We ran HSE06 on interstitial hydrogen in amorphous indium niobium oxide (In:Nb = 5:1) (mean over 6 sites with 3 In around the hydroxyl's O) (remark: a learned potential made the glass; not checked against measurements) and found that its Em,min for one proton hop to another O, q = +1 is 0.70 eV.

We ran r2SCAN molecular dynamics on the recoil ejection of W from the surface of H-modified W(110) (3.5 H nm⁻² added to the bare surface) (outward normal kick of 11.21 eV, W site with 10 W-W and 1 W-H bonds to the surface, 1.06 Å down from the uppermost atom, 0.85 nm² surface cell at 0 K, one trajectory) and found that its net upward shift of the tungsten atom 162.07 fs into the trajectory is 3.51 Å, its net upward shift of the tungsten atom 209.6 fs into the trajectory is 4.01 Å and its net upward shift of the tungsten atom 264.87 fs into the trajectory is 4.51 Å.

We ran HSE06 on r2SCAN geometries on the recoil ejection of H from the surface of InP(100)-(2×2), ending in P dimers with one H each (H knocked outward at 0° to the surface normal, no atom higher, 1 H-P bond to the substrate, 1.39 nm² supercell at 0 K) (remark: not checked against measurements) and found that its unrelaxed removal energy of neutral H (all atoms fixed) is 3.39 eV.

We ran LAK on r2SCAN geometries on an O atom (bonded to 2 Ga and 1 Zn; 2.91 Å from the defect) at an O vacancy with one H 2.5 Å away (charge -1; as H on metal; the missing O was bonded to 2 Ga and 1 Zn; the metals nearest to the vacant site are Ga at 1.4 Å, Zn at 1.6 Å, Ga at 2.9 Å, Ga at 3.4 Å and Zn at 3.4 Å) in a-InGaZnO (In:Ga:Zn = 2:3:1) (remark: such values missed their lab check; a learned potential made the glass; metals trap two of the electrons, and in HSE06 such forms are almost never as stable as charge +1) and found that its C_Q(¹⁷O) is 5.19 MHz.

We ran optB88-vdW//rev-vdW-DF2 on the reaction N2H4* → 2 NH2* on Ru(10-15) precovered with 5.9 C2H5 per nm² (1.35 nm² cell) (remark: the same calculation in rev-vdW-DF2 missed its lab check on clean surfaces' barriers; the layer has a lower arrangement that the search missed; the layer rearranges into a higher form than its reference, and a lower one may exist; the search may have missed a lower arrangement of the layer) and found that its activation barrier relative to the adsorbed reactant is 0.46 eV, its reverse barrier referenced to the products adsorbed separately is 2.65 eV and its change in transition-state energy from the clean surface, with both energies relative to the gas is 1.24 eV.

We ran r2SCAN on HSE06 geometries on the Y–Y complex (Y_Hf–Y_Hf) in zircon-type HfSiO4 (charge 0, spin 1, about C2h symmetry, nucleus: O with 1 Si at 1.62 Å, 1 Hf at 2.10 Å and 1 Y at 2.33 Å, 2.88 Å from the atom with the most spin, mean of 4 alike) and found that its ¹⁷O NQCC is -3.07 MHz and its Voronoi spin population of the atom is 0.035 electrons.

We ran r2SCAN+rVV10//rev-vdW-DF2 on the reaction SiH2Cl2* → SiH2Cl* + Cl* on Co/Si-terminated CoSi(100) precovered with 1.9 (Cp) per nm² (cell cross-section 1.56 nm^2) (remark: the same calculation in rev-vdW-DF2 missed its lab check on clean surfaces' barriers; the barrier may be too high, as the path starts above the reactants' lowest state; the slab's lower magnetic state isn't used; the clean surface's value is doubtful; the clean surface's cell may differ in width) and found that its change in transition-state energy from the clean surface, with both energies relative to the gas is -0.14 eV.

When a Mn atom occupying a Si lattice site (Mn_Si) in 3C-SiC (3C polytype, charge -2, spin 5/2, about Td symmetry, nucleus: Mn with 4 C at 2.06 Å, part of the defect and with the most spin) is calculated with r2SCAN on HSE06 geometries (remark: transition-metal guests' couplings missed their lab check; the orbital term is left out, and may be large), the isotropic hyperfine constant a of ⁵⁵Mn is -35.4 MHz and the uniaxial hyperfine parameter b of manganese-55 (defined by A∥ = a + 2b) is 0.00 MHz.

When interstitial Pt (Pt_i) in corundum-type Ga2O3 (atoms exchanged with reservoirs of the pure elements) is calculated with rev-vdW-DF2 with HSE06 band edges (remark: a lower state may be missing; an unsure finite-size correction; the guest may have taken a host atom's site; not checked against measurements), the formation energy for EF in the middle of the band gap is 5.01 eV and the favored charge state for the Fermi level at the gap center is 4 e.

When an ordered alloy with Mn on 1 of 8 Ga sites in GaAs in F-43m (neutral Ga7MnAs8 cell of symmetry F-43m, in tension along [111], other stresses relaxed) is calculated with RPBE, the true tensile stress at 1% strain is 0.94 GPa, the true tensile stress at 2.5% strain is 2.26 GPa, the true tensile stress at 5% strain is 4.31 GPa, the true tensile stress at 7.5% strain is 6.16 GPa, the true tensile stress at 10% strain is 7.73 GPa and the true tensile stress at 12.5% strain is 8.91 GPa.

We ran HSE06//r2SCAN+rVV10 on the removal of one surface atom as CF(g) on diamond(111), with one H on each top C atom, after replacing 9.1 H per nm² by F (0.88 nm^2 surface supercell) (remark: not checked against measurements; an upper bound) and found that its energy cost of removal at the easiest site found, with any ligands abstracted from the surface is 9.78 eV.

We ran r2SCAN+rVV10 on one HCl molecule in bond-switch-generated a-SiO2 of normal density (in the limiting constriction of one cell, whose centre lies 2.49 Å from the nearest atom of the undistorted network, shortest contact 2.55 Å for H···O) (remark: not checked against measurements; the glass is a bond-switching model; the gas only turns or shifts at the saddle; the top is approximate, as no saddle converged) and found that its energy barrier for permeation from the gas phase to the highest saddle point on the most favourable path through the glass is 0.40 eV, its Ea for diffusion (highest transition state on the easiest route through the glass vs. the most stable site) is 0.84 eV and its zero-point contribution to the permeation barrier is 0.06 eV.